According to r2SCAN, the HoOsRe$_{3}$Sc (20$\bar{2}$1) surface (space group P6$_{3}$mc) has an E$_{surf}$ of 2.59 J m⁻².
At the r2SCAN level, the Ag$_{4}$Sb$_{2}$SnTe$_{8}$Y (001) surface (space group C2/m) shows an E$_{surf}$ of 0.31 J m⁻².
According to r2SCAN, the Cd$_{3}$HgO$_{14}$Ta$_{4}$ (0001) surface (space group R$\bar{3}$m) has an E$_{surf}$ of 1.31 J m⁻².
According to r2SCAN, the (100) surface of Cs2RbYH6 (space group Fm-3m) has an E$_{surf}$ of 0.28 J m⁻².
According to r2SCAN, the (110) surface of SrCa12Bi4Se2Br10 (space group I4/mmm) has an E$_{surf}$ of 0.66 J m⁻².
According to r²SCAN+rVV10, the Au$_{4}$Cu$_{2}$Pd$_{3}$Sn (10$\bar{1}$7) surface (space group R$\bar{3}$m) has an E$_{surf}$ of 1.47 J m⁻².
According to r2SCAN, the Cu$_{5}$Sb$_{4}$Te$_{5}$ (101) surface (space group Imm2) has an E$_{surf}$ of 0.31 J m⁻².
According to r²SCAN+rVV10, the Mg$_{6}$Sb$_{2}$Te$_{3}$ (010) surface (space group Imm2) has an E$_{surf}$ of 0.49 J m⁻².
At the r2SCAN level, the GaNiSn (311) surface (space group Cmce) (without spin polarization) shows an E$_{surf}$ of 0.81 J m⁻².
According to r2SCAN, the (01-12) surface of Ca3PtO6 (space group R-3) has an E$_{surf}$ of 1.01 J m⁻².
At the r²SCAN+rVV10 level, the (101) surface of alpha′-P4Se3 (space group Pnma) shows an E$_{surf}$ of 0.18 J m⁻².
At the r2SCAN level, the (101) surface of BaSrScGaSnO3 (space group P4/nmm) shows an E$_{surf}$ of 0.74 J m⁻².
According to r2SCAN, the (041) surface of Pr2NiSn6 (space group Cmmm) (no spin) has an E$_{surf}$ of 0.82 J m⁻².
At the r²SCAN+rVV10 level, the (0001) surface of Cs4Zr9N12 (space group P-3) shows an E$_{surf}$ of 0.08 J m⁻².
At the r2SCAN level, the B$_{8}$Ba$_{23}$O$_{24}$P$_{8}$Pb (10$\bar{1}$2) surface (space group P3m1) (remark: may be polar) shows an E$_{surf}$ of 0.69 J m⁻².
According to r2SCAN, the LaTh (001) surface (space group P4/mmm) has an E$_{surf}$ of 0.92 J m⁻².
At the r2SCAN level, the TiNiSi-type NbOsSi (012) surface shows an E$_{surf}$ of 2.65 J m⁻².
At the r2SCAN level, the Al$_{2}$N$_{3}$Ti$_{4}$ (0001) surface (space group P$\bar{3}$m1) shows an E$_{surf}$ of 1.21 J m⁻².
According to r2SCAN, the Ge$_{3}$Hf$_{5}$ (0001) surface (space group P6$_{3}$/mcm) has an E$_{surf}$ of 1.89 J m⁻².
At the r2SCAN level, the (10-1) surface of MnFe4Ga (space group P-1) shows an E$_{surf}$ of 1.92 J m⁻².
According to r²SCAN+rVV10, the (210) surface of BaSrTe2 (space group P4/mmm) has an E$_{surf}$ of 0.52 J m⁻².
At the r2SCAN level, the CGa$_{2}$Mo$_{2}$ (10$\bar{1}$1) surface (space group P6$_{3}$/mmc) shows an E$_{surf}$ of 1.75 J m⁻².
According to r2SCAN, the (110) surface of Ba2AgGaO4 (space group P4/mmm) has an E$_{surf}$ of 0.80 J m⁻².
At the r2SCAN level, the Ba$_{3}$Mg$_{4}$Si$_{4}$ (011) surface (space group Immm) shows an E$_{surf}$ of 0.66 J m⁻².